Ga19Pb2N9P12 (P1, #1) (distant pair) was studied in r2SCAN-L (remark: doubtful: it includes the strain energy of another functional's geometry), where its E(pair) − E(isolated defects) equals -0.253 eV. Within LDA, Hg3TeSe2 (Pm, #6) (remark: doubtful: it includes the strain energy of another functional's geometry) is found to have a ΔEf of -0.17 eV per atom.